According to r²SCAN, ZnHgS₂ [Pna2₁, No. 33] has an energy separation between the two highest valence bands of 0.00 eV. At the r²SCAN level, Nb₅LaBa₂O₁₅ [P4/mbm, No. 127] shows a cell volume per atom of 13.7 Å^3/atom. According to r²SCAN, CuRb₂F₅ [P4/mmm, No. 123] has an effective electron mass in the c direction of 1.0 m_0. According to r2SCAN+rVV10, ScCd₂CsBr₈ [C2/m, No. 12] has an energy above the convex hull of 87 meV atom⁻¹, a cohesive energy per atom of 3.09 eV atom⁻¹ and a density of 4.28 g cm⁻³. According to r2SCAN+rVV10, C₁₁H₆O₄ [P1̄, No. 2] has a K0 of 16 GPa. At the r2SCAN+rVV10 level, VAg₃Te₄ [P4̄3m, No. 215] shows a calculated hydrostatic deformation potential of the lowest direct gap (dE/d ln V) of -1.48 eV and a bulk modulus −V(∂P/∂V) of 21.9 GPa. At the r²SCAN level, SnInMg₂La [I4mm, No. 107] shows an average interband ε₂ between 800 and 2500 nm of 29. At the r2SCAN shifted to the HSE06 gap level, Li2ZrGeS4 [P2/m] shows a refractive index n at 589 nm for polarisation normal to (100) of 2.84, an index of refraction for b-polarized light (589 nm) of 3.87 and a refractive index along the c axis at 589 nm of 4.79.